Calculated properties

Fe (#225), (0 0 1) slab, d$_{slab}$ = 3.4 Å
functional: DFT-LDA
remark: doubtful
work function φ: 5.18 eV
experiment: Fe (Im-3m): work function 4.4 eV ((001) face, approximate value)

CoNiGeSi (#4), (0 0 1) slab, d$_{slab}$ = 9.1 Å
functional: DFT (PBE)
work function φ: 4.32 eV

MgAg$_{2}$ (#12), (1 1 0) slab, d$_{slab}$ = 11.9 Å
functional: DFT-LDA
work function φ: 4.09 eV

Li$_{2}$AgP (#194), (0001) slab, d$_{slab}$ = 15.3 Å
functional: PW91
work function φ: 2.10 eV

LaCu2In, (110) film, about 7 Å thick
functional: r2SCAN meta-GGA
work function φ: 3.22 eV

CoPtNi (#129), (1 0 0) slab, d$_{slab}$ = 5.3 Å
functional: DFT (PBE)
work function φ: 4.99 eV

NbSnPtS$_{6}$, 2D sheet
functional: optB88-vdW
remark: doubtful
work function φ: 5.41 eV

ZnSb$_{2}$ (#205), (0 0 1) slab, d$_{slab}$ = 16.4 Å
functional: DFT-LDA
work function φ: 4.83 eV

GaSe, point defect V$_{Ga}^{×}$ in a sheet, 32-atom simulation cell
functional: r2SCAN meta-GGA
remark: doubtful
work function φ: 5.76 eV

ZrTaC2 (P4/mmm), (110) surface, 4.6 Å film
functional: DFT (PBEsol)
work function φ: 3.29 eV

NiO (P42/mmc), (101) surface, 7.3 Å film
functional: RPBE
work function φ: 4.88 eV
experiment: NiO (Fm-3m): work function 6.3 eV (photoemission spectroscopy)

zincblende FeN, (1 1 0) slab, d$_{slab}$ = 7.5 Å
functional: r2SCAN meta-GGA
remark: doubtful
work function φ: 5.15 eV